Computed values

r2SCAN meta-GGA predicts that Na2NbPN4 (space group I-4) has an electron band mass of 1.20 m0. r²SCAN+rVV10 gives Cs₂Cu₂CdBr₆ (space group C2/m) an electron band mass of 0.25 m0. r²SCAN+rVV10 gives MgAl₂Se₄ (space group R3̄m) an electron band mass of 0.21 m0. r²SCAN+rVV10 predicts that Rb₃VTe₂S₂ (space group Fmm2) has an electron band mass of 1.30 m0. r²SCAN+rVV10 predicts that C11H8Br3HgN3O (space group C2/m) has an electron band mass of 3.90 m0. r²SCAN+rVV10 gives BaCeAgTe₂Se (space group Cmcm) an electron band mass of 0.81 m0. r²SCAN+U predicts that cobalt(III) phosphate (CoPO₄) (space group Pca2₁) has an electron band mass of 10.00 m0. r²SCAN+rVV10 predicts that Cs₂LiGaCl₆ (space group P3̄m1) has an electron band mass of 0.94 m0. r2SCAN meta-GGA predicts that TlIF₄ (space group C2/c) has an electron band mass of 1.10 m0. r2SCAN meta-GGA predicts that Y₄PdO₇ (space group P1̄) has an electron band mass of 1.40 m0. r2SCAN meta-GGA predicts that Gd2Hf2O7 (space group C2/m) has an electron band mass of 0.57 m0. r2SCAN meta-GGA predicts that barium borate (BaB₂O₄) (space group Pbcn) has an electron band mass of 0.54 m0.